Compound	Symmetry	Case	Method	Remark	Result
TaNbMn2Ru4	R-3m	-1% biaxial strain in the (0001) plane	GGA-PBE	-	N(E) within ~0.2 eV of EF 0.745 states/eV per atom; spin polarization near EF 70.51 %; maximum atom-resolved spin moment 3.446 Bohr magnetons; E_strained − E_unstrained 3.977 meV atom⁻¹; direction-averaged in-plane stress σip (positive for tension) -4.356 GPa
Ba2OsCdC6	Fm-3m	-	GGA-PBEsol	-	N(E) within ~0.2 eV of EF 0.576 states/eV per atom
RbNbNCl	P-6m2	-	GGA-PBE	doubtful: the k-mesh, or the interpolation on it, may be too coarse	N(E) within ~0.2 eV of EF 0.628 states/eV per atom
InAlNSb	Pmm2	-	SCAN	-	N(E) within ~0.2 eV of EF 0.271 states/eV per atom
VZrSe4	-	nanosheet, +3.6% biaxial strain in its plane	GGA-PBE	-	N(E) within ~0.2 eV of EF 0.610 states/eV per atom; spin polarization near EF 87.99 %; maximum atom-resolved spin moment 1.266 Bohr magnetons; E_strained − E_unstrained 20.10 meV atom⁻¹; average in-plane stress σ2D (+ tensile, − compressive) 2.242 N/m
Ta2VCN2	Amm2	-	AM05	-	N(E) within ~0.2 eV of EF 0.208 states/eV per atom
AuNiIn	P63/mmc	-	GGA-PBE	-	N(E) within ~0.2 eV of EF 0.438 states/eV per atom
SnHfSe4	Cmmm	-	GGA-PBE	-	N(E) within ~0.2 eV of EF 0.209 states/eV per atom
TiTaMo4	P2/m	-0.75% biaxial strain in the (001) plane	LAK	-	N(E) within ~0.2 eV of EF 0.803 states/eV per atom
Ag5CuGaSn	Pmm2	+1.5% uniaxial strain along [100], other dimensions held	revPBE+D3(BJ)	-	N(E) within ~0.2 eV of EF 0.273 states/eV per atom; E_strained − E_unstrained 2.331 meV atom⁻¹; uniaxial stress (tension positive) 2.438 GPa
CrNbO4	I-4m2	-	GGA-PBE	doubtful	N(E) within ~0.2 eV of EF 0.096 states/eV per atom; spin polarization near EF 62.34 %
HfSi	P63/mmc	at 1.5 GPa	GGA-PBE	doubtful: the k-mesh, or the interpolation on it, may be too coarse	N(E) within ~0.2 eV of EF 0.331 states/eV per atom; average electron speed at the Fermi level 4.696 10⁵ m/s
MoCu	R-3m	-	r²SCAN	-	N(E) within ~0.2 eV of EF 0.679 states/eV per atom; average electron speed at the Fermi level 6.152 10⁵ m/s
CoNi2Cu2	R3m	-0.75% biaxial strain in the (0001) plane	GGA-PBEsol	-	N(E) within ~0.2 eV of EF 0.941 states/eV per atom; spin polarization near EF -51.57 %; maximum atom-resolved spin moment 1.616 Bohr magnetons; E_strained − E_unstrained 1.601 meV atom⁻¹; direction-averaged in-plane stress σip (positive for tension) -3.345 GPa
Zr6NiZn	Pm-3	-	GGA-PBEsol	-	N(E) within ~0.2 eV of EF 1.283 states/eV per atom
Mg3B5C	Amm2	+1.2% biaxial strain in the (010) plane	AM05	-	N(E) within ~0.2 eV of EF 0.160 states/eV per atom
LiVO2	R-3m	-	revPBE	-	N(E) within ~0.2 eV of EF 0.536 states/eV per atom; average electron speed at the Fermi level 2.865 10⁵ m/s
W4GeC3	P-43m	-	WC	-	N(E) within ~0.2 eV of EF 0.461 states/eV per atom
CrAl2	P6/mmm	-	GGA-PBEsol	-	N(E) within ~0.2 eV of EF 0.723 states/eV per atom; average electron speed at the Fermi level 2.539 10⁵ m/s; polarization-averaged intraband plasma energy 3.631 eV; in-plane Drude plasma frequency 3.890 eV; c-axis unscreened plasma energy 3.049 eV; direction-averaged ρλ 11.26 10⁻¹⁶ Ω m²
LuS	Fm-3m	on the lattice of YS	WC	-	N(E) within ~0.2 eV of EF 0.474 states/eV per atom; average electron speed at the Fermi level 8.319 10⁵ m/s
Ti2SiTe6	C2/m	-	DFT-LDA	-	N(E) within ~0.2 eV of EF 0.465 states/eV per atom
TaTiS3Te	P3m1	on the lattice of TaMoS3Te	optB88-vdW	-	N(E) within ~0.2 eV of EF 0.957 states/eV per atom
AgIn2	R3m	-	GGA-PBEsol	-	N(E) within ~0.2 eV of EF 0.387 states/eV per atom; average electron speed at the Fermi level 9.747 10⁵ m/s
NbP	P-6m2	-	GGA-PBE	-	N(E) within ~0.2 eV of EF 0.270 states/eV per atom
FeWSn2	P21	+1.6% biaxial strain in the (010) plane	GGA-PBE	-	N(E) within ~0.2 eV of EF 0.775 states/eV per atom; spin polarization near EF -45.48 %; maximum atom-resolved spin moment 2.204 Bohr magnetons; E_strained − E_unstrained 5.312 meV atom⁻¹; direction-averaged in-plane stress σip (positive for tension) 2.839 GPa
GaBP2	P-3m1	-	r²SCAN	-	N(E) within ~0.2 eV of EF 0.283 states/eV per atom
TiSTe	-	nanosheet, +2% biaxial strain in its plane	GGA-PBE	doubtful	N(E) within ~0.2 eV of EF 0.324 states/eV per atom
TiPtSi	F222	-	r²SCAN	-	N(E) within ~0.2 eV of EF 0.799 states/eV per atom
SmPd2Ga2	I4/mmm	+2% biaxial strain in the (110) plane	DFT-LDA	-	N(E) within ~0.2 eV of EF 2.405 states/eV per atom; spin polarization near EF 78.24 %; maximum atom-resolved spin moment 5.466 Bohr magnetons; E_strained − E_unstrained 7.354 meV atom⁻¹; direction-averaged in-plane stress σip (positive for tension) 3.311 GPa
CoNiB2	Pmn21	-	revTPSS	-	N(E) within ~0.2 eV of EF 0.439 states/eV per atom
TlAlNP	R3m	-	GGA-PBEsol	-	N(E) within ~0.2 eV of EF 0.376 states/eV per atom; average electron speed at the Fermi level 5.728 10⁵ m/s
B2NSb	P3m1	-	r²SCAN	-	N(E) within ~0.2 eV of EF 0.214 states/eV per atom; average electron speed at the Fermi level 4.479 10⁵ m/s